Computed values

| formula | space group | theory | remark | E_form [eV per atom] |
|---|---|---|---|---|
| CdHg₄STe₄ | Imm2 | optB86b-vdW | doubtful: it includes the strain energy of another functional's geometry | -0.15 |
| KNaMg₂Sn₄O₁₀F₂ | C2/m | PBEsol | - | -1.95 |
| Ba₂Ca₆Zn₃Ag | I4mm | MS-B86bl | doubtful: it includes the strain energy of another functional's geometry | -0.12 |
| RbCsTe | P4/nmm | r2SCAN | - | -1.15 |